Calculated properties

When Sc/P co-substituted HfO2 (monoclinic, P21/c) with cation fractions of 3.12% and 3.12%, respectively (stress-free, one quasi-random Hf30ScPO64 cell) is calculated with PBEsol, the direction-averaged clamped-strain static permittivity is 17.8, the smallest principal component of the clamped static dielectric tensor is 15.3, the second-largest principal static permittivity at constant strain is 18.2 and the maximum principal value of the clamped static dielectric tensor (constant strain) is 19.9.